With HSE06, we obtain for zinc at the indium position (Zn_In) in InSnSb (P3m1) (1 in every 9 substituted) (remark: doubtful: it includes the strain energy of another functional's geometry) a substitution energy E_sub of 0.30 eV.

Calculations on bromine at the selenium position (Br_Se) in Cd2SnSe4 (I-42m) (1 in every 20 substituted) with HSE06 yield a substitution energy E_sub of 0.37 eV.

Calculations on iron at the manganese position (Fe_Mn) in B2 MnPd (Pm-3m) (1 in every 16 substituted) with PET-OMat-S (machine-learned potential) yield a substitution energy E_sub of 0.57 eV.

Calculations on Rh substituting for Bi in Bi2Si3O9 (P63/m) (1 in 4) with r²SCAN+D3(BJ) yield a substitution energy E_sub of 3.84 eV.

Calculations on tin at the arsenic position (Sn_As) in La2AsSe (I41/amd) (1 in every 8 substituted) with PET-MAD-S 1.6 (machine-learned potential) yield a substitution energy E_sub of 2.35 eV.

With r²SCAN+D3(BJ), we obtain for indium at the cadmium position (In_Cd) (next to 1 S and 3 Se) in Mg2Cd2S3Se (P3m1) (1 in every 8 substituted) a substitution energy E_sub of 1.23 eV.

With BLYP, we obtain for zinc at the tungsten position (Zn_W) (8-fold site) in W2As3 (C2/m) (1 in every 12 substituted) (remark: doubtful: it includes the strain energy of another functional's geometry) a substitution energy E_sub of 1.13 eV.

With r²SCAN, we obtain for boron at the nitrogen position (B_N) (site 1 of 5) in Ti3Cr3CN5 (P3m1) (1 in every 20 substituted) (remark: not the ground state) a substitution energy E_sub of 2.67 eV.

Calculations on S substituting for P (3-fold site) in RhNiP (P31m) (1 in 9) with HSE06 (remark: doubtful: it includes the strain energy of another functional's geometry) yield a substitution energy E_sub of 1.32 eV.

Calculations on gallium at the aluminum position (Ga_Al) (4-fold site) in Sr2Pt4CuAl3 (P-4m2) (1 in every 12 substituted) with HSE06 yield a substitution energy E_sub of 0.19 eV.

With rev-vdW-DF2, we obtain for lanthanum at the yttrium position (La_Y) in YAlGe (I4/mmm) (1 in every 10 substituted) (remark: doubtful: it includes the strain energy of another functional's geometry) a substitution energy E_sub of 0.26 eV.

With optB88-vdW, we obtain for silicon at the carbon position (Si_C) (site 2 of 6) in Al4Hf2ZrC6 (R3m) (1 in every 24 substituted) (remark: doubtful: it includes the strain energy of another functional's geometry) a substitution energy E_sub of 3.33 eV.

Calculations on magnesium at the indium position (Mg_In) in L12 Pt3In (Pm-3m) (1 in every 8 substituted) with MACE-MPA-0 (machine-learned potential) yield a substitution energy E_sub of -0.76 eV.

Calculations on gold at the zinc position (Au_Zn) in Cu7Zn (Fm-3m) (1 in every 4 substituted) with OFR2 (remark: doubtful: it includes the strain energy of another functional's geometry) yield a substitution energy E_sub of 0.23 eV.

Calculations on Cd substituting for Si in 3C-SiC (F-43m) (1 in 27) with OFR2 (remark: doubtful: it includes the strain energy of another functional's geometry) yield a substitution energy E_sub of 5.54 eV.

Calculations on Re substituting for Ir in Nb3Ir (Pm-3n) (1 in 8) with TM (remark: doubtful: it includes the strain energy of another functional's geometry) yield a substitution energy E_sub of 0.95 eV.

With GGA-PBEsol, we obtain for Bi substituting for Te (next to 2 Cd and 2 Zn) in CdZn3Se2Te2 (Amm2) (1 in 8) a substitution energy E_sub of 1.88 eV.

Calculations on calcium at the lutetium position (Ca_Lu) in LuO2 (C2/m) (1 in every 8 substituted) with r²SCAN yield a substitution energy E_sub of 3.74 eV.

Calculations on cobalt at the palladium position (Co_Pd) (site 1 of 3) in Sr2Pd4InAs3 (C222) (1 in every 12 substituted) with PET-OMat-S (machine-learned potential) yield a substitution energy E_sub of 0.64 eV.

Calculations on iodine at the tellurium position (I_Te) in HfTeH2 (R3m) (1 in every 16 substituted) with r²SCAN (remark: doubtful) yield a substitution energy E_sub of 0.91 eV.

With optB88-vdW, we obtain for molybdenum at the scandium position (Mo_Sc) in Sc2AsS (R-3m) (1 in every 14 substituted) (remark: doubtful: it includes the strain energy of another functional's geometry) a substitution energy E_sub of 3.81 eV.

With LDA, we obtain for phosphorus at the carbon position (P_C) in MgTi2C (R3m) (1 in every 7 substituted) (remark: doubtful: it includes the strain energy of another functional's geometry) a substitution energy E_sub of 0.29 eV.

With LAK, we obtain for tantalum at the tin position (Ta_Sn) in Ca2SnO4 (Pbam) (1 in every 4 substituted) (remark: doubtful: it includes the strain energy of another functional's geometry) a substitution energy E_sub of -2.64 eV.

Calculations on germanium at the indium position (Ge_In) in YSc2InN4 (Pmmm) (1 in every 4 substituted) with r²SCAN yield a substitution energy E_sub of 1.43 eV.

With SOGGA, we obtain for gold at the copper position (Au_Cu) in Ca2Pt3CuGa4 (P-4m2) (1 in every 4 substituted) (remark: doubtful: it includes the strain energy of another functional's geometry) a substitution energy E_sub of -0.52 eV.

With HSE06, we obtain for platinum at the ruthenium position (Pt_Ru) (4-fold site) in MgRu6As4 (P-6m2) (1 in every 18 substituted) a substitution energy E_sub of -0.56 eV.

With SevenNet-l3i5 (machine-learned potential), we obtain for mercury at the sodium position (Hg_Na) in NaBe4As3 (P4/mmm) (1 in every 8 substituted) a substitution energy E_sub of 1.65 eV.

With GGA-PBEsol, we obtain for Li substituting for Mg in SrCa3Mg (Pm-3m) (1 in 6) a substitution energy E_sub of 0.21 eV.

With PET-OMAD-S (machine-learned potential), we obtain for cadmium at the zinc position (Cd_Zn) (next to 3 S and 1 Se) in Zn3S2Se (P63mc) (1 in every 24 substituted) a substitution energy E_sub of 0.41 eV.

With optPBE-vdW, we obtain for Ag substituting for Zn (site 4 of 6) in MgZn3S2Se2 (P3m1) (1 in 18) (remark: doubtful: it includes the strain energy of another functional's geometry) a substitution energy E_sub of 2.09 eV.

With r²SCAN, we obtain for silver at the magnesium position (Ag_Mg) (next to 3 Mg, 3 Sn and 8 Y) in Mg3Y4Sn (R-3m) (1 in every 12 substituted) a substitution energy E_sub of -0.33 eV.

Calculations on barium at the lanthanum position (Ba_La) (14-fold site) in La3GaAl3 (P-1) (1 in every 12 substituted) with MACE-MPA-0 (machine-learned potential) yield a substitution energy E_sub of 1.10 eV.